Computed values

DFT (r2SCAN) run on RuCo2Ni3Al6 [Pmm2], neutral missing nickel atom (V_{Ni}) (next to 8 Al, 5 Ni and 1 Ru), supercell of 24 atoms (remark: doubtful) finished: total spin moment m_s of the cell = 2.281 Bohr magnetons, maximum local spin moment = 0.895 Bohr magnetons
BEEF-vdW run on Mg2NiS3O [Amm2] finished: volume per atom = 16.5 Å³/atom
sX-LDA run on CsHgFCl2 [P21/m], (010) surface, 6.7 Å film (remark: doubtful: the cells may differ in a second way, such as a distortion that only some of them made, so their differences needn't come from the stated change) finished: calculated E_gap = 4.11 eV
DFT (r2SCAN) run on BaNiO3 [P63mc], beryllium replacing oxygen (Be_{O}), doped with 4.17% beryllium (remark: doubtful: the cell isn't fully relaxed) finished: total spin moment m_s of the cell = 4 Bohr magnetons, maximum local spin moment = 0.808 Bohr magnetons
PBEsol+SOC run on CrCoPt2 [I4/mmm] (remark: not the ground state) finished: calculated E_gap = 0.00 eV
N12 run on Hf4C3 [R-3m], (10-11) surface, 5.6 Å film finished: vacuum work function = 3.96 eV
MS0 run on ordered Rb0.5Li0.5AgBr2 [I222], neutral missing bromine atom (V_{Br}), 32 atoms per supercell, pure elements as reference (remark: doubtful: it includes the strain energy of another functional's geometry) finished: ΔE_f = 3.22 eV
hybrid DFT (HSE06) run on FeSO4 [Pmn21], (100) surface, 11.9 Å thick layer (remark: not the ground state) finished: surface energy per unit area = 0.35 J/m^2
rVV10 run on IrNiSe4 [C2/m] finished: density of states N(E) averaged over approximately E_F ± 0.4 eV = 0.524 states/eV per atom
DFT (r2SCAN) run on Co6Pd [I4/mmm] finished: ΔE_f = 0.01 eV per atom
MACE-MPA-0 (machine-learned potential) run on ordered MoS1.5Te0.5 [Pmm2], indium replacing molybdenum (In_{Mo}) (site 4 of 4), substituted fraction x = 1/8 (remark: doubtful: it includes the strain energy of another functional's geometry) finished: substitution energy = 4.02 eV
HLE17 run on AlOCl, neutral missing aluminum atom (V_{Al}) in a sheet, supercell of 24 atoms (remark: doubtful) finished: total spin moment m_s of the cell = 3 Bohr magnetons
TASK run on PdBr3 [C2/m], sheet, 1 layer finished: vacuum work function = 5.84 eV
DFT (r2SCAN) run on YIrSn [Pnma], (001) surface, 15.9 Å thick layer finished: density of states N(E) averaged over approximately E_F ± 0.2 eV = 0.560 states/eV per atom
hybrid DFT (HSE06) run on Sr2Ni3 [Immm] finished: calculated E_gap = 0.00 eV
AM05 run on Cd2Zn3STe4 [Cm], neutral H interstitial, 40-atom cell finished: calculated HOMO-LUMO energy gap ΔE_HL = 0.000 eV
hybrid DFT (HSE06) run on MgSnPAs [Cc] finished: calculated E_gap = 1.69 eV
optB88-vdW run on SrBiAs [Cmcm] (remark: doubtful: it includes the strain energy of another functional's geometry) finished: ΔE_f = -0.70 eV per atom
DFT (r2SCAN) run on Sc2NiIn [P4/mmm], (110) surface, 6.7 Å thick layer finished: calculated E_gap = 0.00 eV
DFT (r2SCAN) run on CoPdAu2In [P3m1], Ag substituting for In, 1 in 6 (remark: doubtful) finished: substitution energy = 1.06 eV
hybrid DFT (HSE06) run on Co2HfSi2 [I4/mmm], rhenium replacing silicon (Re_{Si}), substituted fraction x = 1/10 finished: density of states N(E) averaged over approximately E_F ± 0.4 eV = 0.327 states/eV per atom
hybrid DFT (HSE06) run on ordered Ge0.75Si0.25 [Pmma], gallium replacing germanium (Ga_{Ge}) (site 3 of 3), substituted fraction x = 1/24 finished: calculated max. energy gap near E_F = 0.753 eV, calculated HOMO-LUMO energy gap ΔE_HL = 0.000 eV
PET-OMat-S (machine-learned potential) run on Ba2NiH4 [I4/mmm] finished: volume per atom = 17.6 Å³/atom
hybrid DFT (HSE06) run on NbO2 [P21/c], (001) surface, 10.1 Å thick layer (remark: doubtful: this k-mesh is coarse for a metal) finished: electron affinity χ = 3.86 eV